Task: estimate the DFT-PBEsol result for Sn2Zn2SSe3 (R3m) (remark: without LO-TO splitting).
Answer: highest optical phonon frequency at Γ 278 cm⁻¹